Al12Pd6Ba (R-3m) was studied in DFT (r2SCAN), where its width of the hyperbolic region equals 0.00 eV and its mean imaginary part of the interband dielectric function from 800 to 2500 nm equals 46.
Pd2Mg3Sr (P6/mmm) was studied in DFT (r2SCAN), where its width of the hyperbolic region equals 0.00 eV and its mean imaginary part of the interband dielectric function from 800 to 2500 nm equals 32.
Sn3AgY2 (Fmmm) was studied in DFT (r2SCAN), where its width of the hyperbolic region equals 0.00 eV and its mean imaginary part of the interband dielectric function from 800 to 2500 nm equals 50.
Within r²SCAN+rVV10, Cu2BiSe3 (C2/m) is found to have a width of the hyperbolic region of 0.00 eV and a mean imaginary part of the interband dielectric function from 800 to 2500 nm of 6.5.
Within DFT (r2SCAN), Li2NiPdCd2In2 (P-4m2) is found to have a width of the hyperbolic region of 0.00 eV and a mean imaginary part of the interband dielectric function from 800 to 2500 nm of 14.
EuNbO3 (Imma) was studied in DFT (r2SCAN), where its width of the hyperbolic region equals 0.00 eV and its mean imaginary part of the interband dielectric function from 800 to 2500 nm equals 6.6.
Within DFT (r2SCAN), GaNi6Y2 (C2/m) is found to have a width of the hyperbolic region of 0.00 eV and a mean imaginary part of the interband dielectric function from 800 to 2500 nm of 51.
LaIrAl4 (Cmcm) was studied in DFT (r2SCAN), where its width of the hyperbolic region equals 0.00 eV and its mean imaginary part of the interband dielectric function from 800 to 2500 nm equals 40.
Within DFT (r2SCAN), Cu2ZrSc (P4/mmm) is found to have a width of the hyperbolic region of 0.00 eV and a mean imaginary part of the interband dielectric function from 800 to 2500 nm of 38.
Within DFT (r2SCAN), NiZr4P (P4/mcc) is found to have a width of the hyperbolic region of 0.00 eV and a mean imaginary part of the interband dielectric function from 800 to 2500 nm of 49.
Within DFT (r2SCAN), Zn2RhBa (R-3m) is found to have a width of the hyperbolic region of 0.00 eV and a mean imaginary part of the interband dielectric function from 800 to 2500 nm of 26.
Within DFT (r2SCAN), Pt2Pd4Mg2P (I4/mmm) is found to have a width of the hyperbolic region of 0.00 eV and a mean imaginary part of the interband dielectric function from 800 to 2500 nm of 41.
PtMg (P4/mmm) was studied in DFT (r2SCAN), where its width of the hyperbolic region equals 0.00 eV and its mean imaginary part of the interband dielectric function from 800 to 2500 nm equals 16.
Within DFT (r2SCAN), ZnBi2F11 (Ibam) is found to have a width of the hyperbolic region of 0.67 eV and a mean imaginary part of the interband dielectric function from 800 to 2500 nm of 1.1.
Nb12RuAl3 (Pmmm) was studied in DFT (r2SCAN), where its width of the hyperbolic region equals 0.00 eV and its mean imaginary part of the interband dielectric function from 800 to 2500 nm equals 65.
Within DFT (r2SCAN), Al12Cu7Ba2 (P-6) is found to have a width of the hyperbolic region of 0.00 eV and a mean imaginary part of the interband dielectric function from 800 to 2500 nm of 61.